Calculations on a C atom (bonded to 3 H and C; one of 2 alike) of intact adsorbed acetylacetone (enol) on amorphous HfO2 with 6.7 F per nm² (coverage 0.84 per nm²) with PBEsol ΔSCF on r2SCAN+rVV10 geometries (remark: its lab check passed, but had no case like this; one small patch, and a learned potential made the glass; the surface is metastable, as it has a lower form) yield a C 1s BE (vs. E_vac of the adsorbate-free surface, one-point calibration to experiment) of 291.40 eV.
Calculations on a C atom (in C2H8AlN2; bonded to 2 H, C and Al) of the adsorbed product of the step N-AlEt2* + N2H4 → N-AlEt(NHNH2)* + C2H6 (earlier: AlEt3 monomer binds at N-H and loses Et as C2H6) on AlN(10-10) with coadsorbed NH2 and H, one on each first-layer Al and N atom, respectively (coverage 1.08 per nm²) with r2SCAN ΔSCF on r2SCAN+rVV10 geometries (remark: its lab check passed, but had no case like this; the product may have lower forms) yield a C 1s BE (vs. E_vac of the adsorbate-free surface, one-point calibration to experiment) of 287.82 eV.
Calculations on a C atom (bonded to 3 H and C; one of 4 alike) of intact adsorbed SiH2(NEt2)2 on Ru(0001), with a full layer of H in fcc hollows (coverage 0.63 per nm²) with RPBE ΔSCF on r2SCAN+rVV10 geometries (remark: its lab check passed, but had no case like this; at best metastable, as a reacted form is lower) yield a BE(C 1s) relative to the Fermi edge with single-line experimental calibration of 284.69 eV.
With PBEsol ΔSCF on r2SCAN+rVV10 geometries, we obtain for a C atom (bonded to O and 2 C, and to Cu of the surface; C-O 1.32 Å, C-C 1.39 to 1.52 Å, C-surface Cu 2.28 Å) of intact adsorbed hexafluoroacetylacetone (enol) on bare Cu(100) (coverage 0.99 per nm²) (remark: its lab check passed, but had no case like this) a BE(C 1s) relative to the Fermi edge with single-line experimental calibration of 285.77 eV.
With PBEsol ΔSCF on r2SCAN+rVV10 geometries, we obtain for a C atom (bonded to 3 C, and to Ru of the surface) of intact adsorbed (2,4-dimethylpentadienyl)(ethylcyclopentadienyl)ruthenium on bare, unpassivated (110) RuAl (coverage 1.00 per nm²) (remark: its lab check passed, but had no case like this; partly dissociated, with a bond stretched by over 18%) a BE(C 1s) relative to the Fermi edge with single-line experimental calibration of 284.80 eV.
With RPBE ΔSCF on r2SCAN+rVV10 geometries, we obtain for a C atom (bonded to 3 H and Si; one of 3 alike) of intact adsorbed SiMe3(OMe) on clean (100) facet of the cubic polymorph of TaN (distorted structure) (coverage 0.65 per nm²) (remark: its lab check passed, but had no case like this; the thin slab distorts; the surface is metastable, as it has a lower form; the slab is probably too thin, so it may be 0.4 eV off; at best metastable, as a reacted form is lower; a charge-transfer final state, so the main line may lie higher) a BE(C 1s) relative to the Fermi edge with single-line experimental calibration of 285.98 eV.
Calculations on a C atom (bonded to 3 H and Al; one of 2 alike) of intact adsorbed AlMe3 on bare, unpassivated (10-10) GaN (coverage 1.01 per nm²) with HSE06 ΔSCF on r2SCAN+rVV10 geometries (remark: its lab check passed, but had no case like this; partly dissociated, with a bond stretched by over 18%; at best metastable, as a reacted form is lower) yield a C 1s BE (vs. E_vac of the adsorbate-free surface, one-point calibration to experiment) of 288.40 eV.
Calculations on a C atom (in C5H5; bonded to H and 2 C, and to W of the surface; C-C 1.47 to 1.48 Å, C-surface W 2.36 Å; one of 2 alike) of the adsorbed product of the step CoCp2 → Co(C5H5)* + C5H5* on clean (110) surface of tungsten (coverage 0.88 per nm²) with RPBE ΔSCF on r2SCAN+rVV10 geometries (remark: its lab check passed, but had no case like this; the product may have lower forms) yield a BE(C 1s) relative to the Fermi edge with single-line experimental calibration of 284.24 eV.